r2SCAN run on CrIr3 (Pmmn) finished: cell length a = 4.266 Å, lattice constant b = 5.399 Å, lattice parameter c = 4.687 Å, density = 19.34 g/cm^3, nearest-neighbor distance averaged over all atoms = 2.632 Å, minimum distance between any two atoms = 2.627 Å
LDA run on La2Rh3Zn (R-3m), In atom occupying a Zn lattice site (In_Zn), site fraction 1/4 finished: density of states N(E) averaged over approximately EF ± 0.4 eV = 0.488 states/eV per atom
r²SCAN+SOC run on LTO La2CuO4, Pb atom occupying a La lattice site (Pb_La), site fraction 1/8 (remark: doubtful: the average over energy may be far from the value at the Fermi level itself, and can even change the other way) finished: density of states N(E) averaged over approximately EF ± 0.4 eV = 0.150 states/eV per atom
PBEsol run on CaGe2O5 (P-1), Ba atom occupying a Ca lattice site (Ba_Ca), site fraction 1/4 finished: substitution energy = 1.04 eV
r2SCAN run on AgTeO3 (P21/m), Zn atom occupying an Ag lattice site (Zn_Ag) (3-fold site), 12.5% Zn doping finished: cell length a = 5.480 Å, lattice constant b = 7.477 Å, lattice parameter c = 6.896 Å, doped-site bond distance d_avg, averaged over the 3 nearest neighbours = 1.940 Å, change in average atomic volume = 1.033 %
HSE06 run on SrCaO2 (P4/mmm), (110) surface, 22.3 Å film finished: surface energy per unit area = 0.54 J/m^2
PBEsol run on MgCoPd6 (P4/mmm), Pt atom occupying a Pd lattice site (Pt_Pd) (next to 4 Mg and 8 Pd), site fraction 1/24 finished: cell length a = 3.848 Å, lattice parameter c = 7.729 Å, doped-site bond distance d_avg, averaged over the 12 nearest neighbours = 2.759 Å, change in average atomic volume = 0.012 %
r2SCAN run on La8SbP3Te4 (R-3m) finished: cell length a = 8.892 Å, lattice parameter c = 22.38 Å